Calculated properties

Q: What does HSE06 hybrid DFT give for Zr on Ca's site in CaF2 (Fm-3m)?
A: The nearest-neighbour distance dNN of Zr (neighbour: F), charge -2 is 2.33 Å and the Zr off-site displacement, q = -2 is 0.31 Å.